Simulation summary

Sr₃CeNp₂N₆ (C2/m) by r2SCAN -> ΔE to next VB (same spin) 0.03 eV
Fe3NbV2(PO4)6 (R3) by r²SCAN+U -> ΔE to next VB (same spin) 0.00 eV, energy separation between the spin-up and spin-down valence-band maxima 0.32 eV
RuI₃Br (P2₁/m) by r²SCAN+rVV10 -> ΔE to next VB (same spin) 0.00 eV
NiIn₂GeO₆ (R3) by r²SCAN+U -> ΔE to next VB (same spin) 0.00 eV